According to r²SCAN+rVV10, BaSc2Te4 (space group #63) has an electron DOS mass mde of 0.56 m_0, a NC (300 K) of 1.1e+19 cm⁻³, a CB1–CB2 separation of 0.17 eV, an effective mass of holes of 0.56 m_0, a valence band DOS mass of 0.71 m_0 and an effective density of states at the valence band edge at 300 K of 1.5e+19 cm⁻³. At the r2SCAN level, AgRhSnS4 (space group Imma) shows an electron DOS mass mde of 0.39 m_0, a NC (300 K) of 6.2e+18 cm⁻³, a CB1–CB2 separation of 0.29 eV, an effective mass of holes of 0.95 m_0, a valence band DOS mass of 2.1 m_0 and an effective density of states at the valence band edge at 300 K of 7.5e+19 cm⁻³. According to r2SCAN, Cu2Al2TeS3 (space group C2) has an electron DOS mass mde of 0.28 m_0, a NC (300 K) of 3.8e+18 cm⁻³, a CB1–CB2 separation of 0.96 eV, an effective mass of holes of 0.90 m_0, a valence band DOS mass of 1.1 m_0 and an effective density of states at the valence band edge at 300 K of 2.9e+19 cm⁻³. According to r²SCAN+U, Cs2Cu2NiF6 (space group #12) has an electron DOS mass mde of 0.68 m_0, a NC (300 K) of 1.4e+19 cm⁻³, a gap to the next-higher conduction band in the same spin channel of 0.73 eV, an effective mass of holes of 34 m_0, a valence band DOS mass of 22 m_0 and an effective density of states at the valence band edge at 300 K of 2.5e+21 cm⁻³. According to r²SCAN+rVV10, C16H14BaO8 (space group #15) has an electron DOS mass mde of 10 m_0, a NC (300 K) of 8.5e+20 cm⁻³, a CB1–CB2 separation of 0.00 eV, an effective mass of holes of 16 m_0, a valence band DOS mass of 16 m_0 and an effective density of states at the valence band edge at 300 K of 1.6e+21 cm⁻³. At the r²SCAN+U level, V(SO4)F (space group #2) shows an electron DOS mass mde of 3.8 m_0, a NC (300 K) of 1.8e+20 cm⁻³, a gap to the next-higher conduction band in the same spin channel of 0.20 eV, an energy distance to the bottom of the conduction band of opposite spin of 1.27 eV, an effective mass of holes of 3.5 m_0 and a valence band DOS mass of 2.5 m_0. At the r2SCAN level, Fr2RaNb2O7 (space group #12) shows an electron DOS mass mde of 2.1 m_0, a NC (300 K) of 7.6e+19 cm⁻³, a CB1–CB2 separation of 0.05 eV, an effective mass of holes of 3.5 m_0, a valence band DOS mass of 6.2 m_0 and an effective density of states at the valence band edge at 300 K of 3.9e+20 cm⁻³. According to r²SCAN+rVV10, Sr2InUS6 (space group #146) has an electron DOS mass mde of 6.0 m_0, a NC (300 K) of 3.7e+20 cm⁻³, a gap to the next-higher conduction band in the same spin channel of 0.13 eV, a valence band DOS mass of 28 m_0, an effective density of states at the valence band edge at 300 K of 3.7e+21 cm⁻³ and an energy offset ΔE to the next same-spin valence band of 0.50 eV.